formula, symmetry, functional, density [g/cc], average nearest-neighbour interatomic distance [Å], lattice parameter a [Å], lattice parameter b [Å], c [Å], β (conventional cell) [deg]
monoclinic Ag2HfCl2Br4, C2/m, DFT-r2SCAN, 5.005, 2.557, 11.71, 7.477, 6.699, 117.4